Computed values

compound & case & method & remark & quadrupole coupling C_Q of ¹⁷O [MHz] & field-gradient asymmetry η \\
\hline
low-density a-InGaZnO$_4$ (ρ = 5.53 g/cm³) & O atom (bonded to 1 In, 1 Ga and 1 Zn; to 2 In, 1 Ga and 1 Zn without the defect; 2.86 Å from the defect) at interstitial H (charge -1; as a hydroxyl; nearest metals Ga at 2.4 Å, Zn at 2.5 Å, In at 3.1 Å, Ga at 3.4 Å and Zn at 3.6 Å) & DFT (r2SCAN) & such values missed their lab check; a learned potential made the glass; metals trap two of the electrons, and in HSE06 such forms are almost never as stable as charge +1; includes a lasting rearrangement of the glass & 4.70 & 0.19 \\